Simulation summary

- LaAu₃Ga₂ (C2/m, #12): DFT-r2SCAN average partial charge on lanthanum by Bader partitioning 1.66 e, average partial charge on gold by Bader partitioning -0.73 e, average partial charge on gallium by Bader partitioning 0.27 e
- Mg2InGa (P4/mmm): DFT-r2SCAN In 5s partial density of states at the Fermi level per eV per In atom 0.091, In 5p partial density of states at the Fermi level per eV per In atom 0.42, Ga 4s partial density of states at the Fermi level per eV per Ga atom 0.091, Ga 4p partial density of states at the Fermi level per eV per Ga atom 0.46
- La₂Ni₄GeAs₃ (P4̄m2, #115): DFT-r2SCAN electronic DOS at the Fermi energy 0.53 per eV per atom
- NpBr₄F (I4/m, #87): DFT-HSE06 theoretical smallest direct band-gap energy Eg,dir 1.77 eV
- Y₂CTe (R3̄m, #166): DFT-r2SCAN Y 4d partial density of states at the Fermi level per eV per Y atom 0.093, C 2p partial density of states at the Fermi level per eV per C atom 0.037, Te 5s partial density of states at the Fermi level per eV per Te atom 0.00, Te 5p partial density of states at the Fermi level per eV per Te atom 0.087
- AgInGaBi (F-43m): DFT-r2SCAN optical dielectric constant (real part, 633 nm) -40, Im(ε) at 633 nm 46
- Ti₂Nb₃Sn₂ (C2/m, #12): DFT-r2SCAN avg. Bader vol. (Ti) 13.3 Å^3, avg. Bader vol. (Nb) 18.3 Å^3, avg. Bader vol. (Sn) 24.5 Å^3
- YRh₂Pt₃ (Cmmm, #65): DFT-r2SCAN Y 4d orbital occupancy per atom 1.9, Y 4d-band center vs. EF (occupied states) -2.90 eV, Pt 5d orbital occupancy per atom 8.9, Pt 5d-band center vs. EF (occupied states) -3.47 eV, Rh 4d orbital occupancy per atom 8.3, Rh 4d-band center vs. EF (occupied states) -2.54 eV
- MnSc2CrO6 (P21/c): DFT-HSE06 largest sphere-integrated Mn moment magnitude 3.30 μ_B, largest sphere-integrated Cr moment magnitude 2.42 μ_B
- Ta₂V₄Ge₃C₃ (C2/c, #15): DFT-r2SCAN avg. Bader vol. (Ta) 12.7 Å^3, avg. Bader vol. (V) 9.1 Å^3, avg. Bader vol. (Ge) 18.6 Å^3, avg. Bader vol. (C) 11.0 Å^3
- C₁₄H₁₃NO₇ (P2₁, #4): r2SCAN+rVV10 C 2p orbital occupancy per atom 2.6, centroid of the occupied C 2p PDOS (E_VBM = 0) -4.73 eV, H 1s orbital occupancy per atom 0.7, centroid of the occupied H 1s PDOS (E_VBM = 0) -5.21 eV, O 2p orbital occupancy per atom 4.4, centroid of the occupied O 2p PDOS (E_VBM = 0) -3.34 eV
- ScPoAt (Pmmn, #59): r2SCAN+rVV10 average partial charge on scandium by Bader partitioning 1.66 e, average partial charge on polonium by Bader partitioning -1.07 e, average partial charge on astatine by Bader partitioning -0.59 e